{"compound": "Nb3WTe6S2", "system": "ultrathin sheet", "method": "DFT-LDA", "N(E) within ~0.4 eV of EF [states/eV per atom]": 0.599}
{"compound": "ordered InTe0.5Se0.5", "space_group": "Cm, monoclinic", "system": "ultrathin sheet, 1-layer", "method": "r2SCAN+D3(BJ)", "mean nearest-neighbor separation [angstrom]": 2.710, "thickness t measured between outermost atomic centres [angstrom]": 5.710, "unit-cell parameter a [angstrom]": 4.175, "lattice parameter b [angstrom]": 21.57}
{"compound": "MgHf2O5(001) surface", "space_group": "Cmcm, orthorhombic", "system": "d_slab = 10.4 Å", "method": "DFT (r2SCAN)", "VBM depth below vacuum [eV]": 5.64}
{"compound": "LuSiGeNbO8", "space_group": "I-4m2, tetragonal", "method": "SevenNet-l3i5 (machine-learned potential)", "bulk modulus B [GPa]": 205}